compound; symmetry; case; functional; remark; result
Mo5Nb2Ti; I4/mmm; Hf at the Ti position, site fraction 1/4; r2SCAN; -; substitution energy E_sub 0.31 eV
CsCl-type RuV(110) surface; -; 6.3 Å thick; r2SCAN; -; surface energy per unit area 2.49 J/m²
Ba3Se2Po(10-10) surface; P-3m1; 16.4 Å thick; HSE06; -; electron affinity χ 2.45 eV
Pt4La3Ge4; Immm; neutral interstitial Pt, 33-atom simulation cell, with respect to the elemental phases; r2SCAN+SOC; doubtful: it includes the strain energy of another functional's geometry; energy of formation 0.00 eV